Computed values

FeCo4Ga5 (P4/mmm)
functional: r²SCAN+rVV10
remark: doubtful: it includes the strain energy of another functional's geometry
heat of formation: -0.19 eV per atom

ordered Cd0.125Mg0.875S0.75Se0.25 (P3m1)
functional: SevenNet-l3i5 (machine-learned potential)
lowest zone-centre optic mode frequency (negative when imaginary): 25.73 cm^-1

Ti3NiS6 (R-3), uniaxial strain ∥ [1-100]: +3%, transverse dimensions constant
functional: r²SCAN
average nearest-neighbor distance ⟨dNN⟩: 2.402 angstrom
shortest Ni nearest-neighbour distance: 2.382 angstrom
maximum first-shell Ni–neighbour separation r_max: 2.408 angstrom

HfNb2Pd15Si3 (Cmmm)
functional: GGA-PBEsol
density of states N(E) averaged over approximately EF ± 0.4 eV: 0.618 states/eV per atom